First-principles data

- C (space group Fd-3m), As on C's site next to interstitial C, charge +2, spin 1/2, about Cs symmetry, nucleus: C with 4 C at 1.35 to 1.55 Å, 2.3 Å from the atom with the most spin: r2SCAN on HSE06 geometries net spin within the atom's Voronoi cell 0.025 electrons